Computed values

1. MnPtS4 [C2/m]: r2SCAN+rVV10 volume 18.8 Å³/atom
2. triclinic NbLiFr2S4 [P-1, triclinic]: r2SCAN+rVV10 volume 31.5 Å³/atom
3. rhombohedral VNp3K4Te8 [R-3m, rhombohedral]: r2SCAN+rVV10 volume 34.9 Å³/atom
4. orthorhombic Al6Ir [Cmcm, orthorhombic]: r2SCAN volume 15.6 Å³/atom